{"compound": "AgCd2GaS4", "space_group": "I-42m", "method": "r2SCAN meta-GGA", "c_v at 298 K [kJ/(kg K)]": 0.345}
{"compound": "AuInSe2", "space_group": "P42/m", "method": "r²SCAN+rVV10", "c_v at 298 K [kJ/(kg K)]": 0.204}
{"compound": "As2CuO8Zn2", "space_group": "P-1", "method": "r2SCAN meta-GGA", "c_v at 298 K [kJ/(kg K)]": 0.506}
{"compound": "SrTeO3", "space_group": "P21/c", "method": "r2SCAN meta-GGA", "c_v at 298 K [kJ/(kg K)]": 0.386}